DFT results

Calculations on the (100) facet of tetragonal Be1 Br4 Cu2 (space group I-42m) (14.0 Å thick film) with hybrid DFT (HSE06) yield an ionization potential of 6.89 eV. With hybrid DFT (HSE06), we obtain for the (010) surface of Ca2MgSbBi (space group Cmc21) (8.7 Å film) an ionization potential of 3.49 eV. Calculations on a sheet of BiSbSeTe2 (space group R-3m) (2 layers) with rev-vdW-DF2 yield an ionization potential of 5.22 eV. Calculations on the (110) facet of tetragonal Li1 S2 Y1 (space group I4_1/amd) (9.5 Å thick film) with r2SCAN+rVV10 yield an ionization potential of 4.98 eV. Calculations on the (110) surface of Y2NiF8 (space group C2/m) (11.0 Å film) with DFT (PBEsol) yield an ionization potential of 5.13 eV. With DFT (PBEsol), we obtain for a 2D sheet of Hf2 Pt1 Se4 Te2 (remark: doubtful) an ionization potential of 4.65 eV. With DFT (LDA), we obtain for a 2D sheet of monoclinic Hf1 Se4 Te1 (space group P2/m) (1 ML) an ionization potential of 5.88 eV. With hybrid DFT (HSE06), we obtain for the (11-20) facet of hexagonal Ca1 H1 P1 Zn1 (space group P6_3mc) (9.9 Å thick film) an ionization potential of 4.55 eV. With DFT (r2SCAN), we obtain for the (11-20) facet of hexagonal magnesium oxide (space group P6_3mc) (4.9 Å thick film) an ionization potential of 5.54 eV. In experiments on MgO (Fm-3m), the ionisation energy is 9.1 eV (UPS). With WC, we obtain for the (010) surface of Ga2Ti2O7 (space group P21/c) (4.9 Å film) an ionization potential of 6.83 eV. Calculations on the (010) facet of orthorhombic strontium orthosilicate (space group Fddd) (7.6 Å thick film) with HISS yield an ionization potential of 6.53 eV. With GAM, we obtain for a 2D sheet of In8 S2 Se3 Te3 an ionization potential of 5.65 eV. With DFT (LDA), we obtain for the (100) facet of orthorhombic As3 Ga3 In2 Sb2 (space group Imm2) (6.3 Å thick film) an ionization potential of 4.90 eV. With r2SCAN+rVV10, we obtain for the (100) surface of UO3 (space group P212121) (13.0 Å film) an ionization potential of 7.14 eV. Calculations on the (11-20) facet of hexagonal perovskite cesium vanadium trichloride (14.4 Å thick film) with DFT (r2SCAN) (remark: not the ground state) yield an ionization potential of 3.51 eV. Calculations on a neutral missing tungsten atom (next to 3 S and 3 Se) in a sheet of S4 Se2 Sn1 W2 (periodic cell with 27 atoms) with DFT (LDA) (remark: doubtful) yield an ionization potential of 5.63 eV. Calculations on a 2D sheet of monoclinic Bi1 Sb5 Se1 Te8 (space group Cm) (N = 2 layers) with r2SCAN+rVV10 (remark: doubtful) yield an ionization potential of 4.87 eV. With DFT (LDA), we obtain for the (10-10) facet of trigonal As2 Ga3 Sb1 (space group P31m) (18.5 Å thick film) an ionization potential of 4.81 eV. Calculations on the (010) surface of HgZnSe2 (space group Cm) (6.2 Å film) with HISS yield an ionization potential of 6.31 eV. Calculations on the (100) facet of tetragonal Au1 Br6 Cs2 Cu1 (space group I4/mmm) (7.5 Å thick film) with hybrid DFT (HSE06) yield an ionization potential of 6.71 eV. Calculations on the (010) facet of orthorhombic Cd3 Se2 Te1 (space group Imm2) (19.8 Å thick film) with HISS yield an ionization potential of 6.12 eV. Calculations on a (010) film of Sr2Zn3O5 (about 8 Å thick (on the ordered crystal's own axes), with Cd for the outermost Zn) with sX-LDA yield an ionization potential of 5.31 eV. Calculations on the (010) facet of orthorhombic C1 Rb1 (space group Pnma) (7.0 Å thick film) with DFT (PBEsol) yield an ionization potential of 3.07 eV. With DFT (r2SCAN), we obtain for the (100) surface of SrAgTaS4 (space group P21/m) (11.8 Å film) an ionization potential of 6.03 eV. With hybrid DFT (HSE06), we obtain for the (11-20) facet of rhombohedral Cd1 In1 P1 Se1 (space group R3m) (10.5 Å thick film) an ionization potential of 5.91 eV. With HISS, we obtain for the (11-20) facet of rhombohedral In1 Ni1 O3 (space group R3c) (5.2 Å thick film) an ionization potential of 8.09 eV. With DFT (PBEsol), we obtain for the (100) facet of monoclinic N1 Nb1 O3 Zr1 (space group P2_1) (10.0 Å thick film) an ionization potential of 7.00 eV. With DFT (LDA), we obtain for the (010) facet of orthorhombic Cd1 Hg2 Se5 Zn2 (space group Imm2) (8.3 Å thick film) an ionization potential of 5.41 eV. Calculations on the (11-20) facet of hexagonal As1 Cu1 Sr1 (space group P6_3/mmc) (4.2 Å thick film) with hybrid DFT (HSE06) (remark: doubtful: this k-mesh is coarse for a metal) yield an ionization potential of 3.92 eV. With r2SCAN+rVV10, we obtain for a 2D sheet of trigonal Bi2 Pb2 S5 (space group P-3m1) (N = 2 layers) an ionization potential of 6.29 eV. With optB88-vdW, we obtain for the (001) facet of tetragonal Al1 O6 Ta2 (space group P4_2/mnm) (17.9 Å thick film) an ionization potential of 5.43 eV. With DFT (r2SCAN), we obtain for the (11-20) surface of Ba2SH2 (space group P-3m1) (8.9 Å film) an ionization potential of 3.97 eV.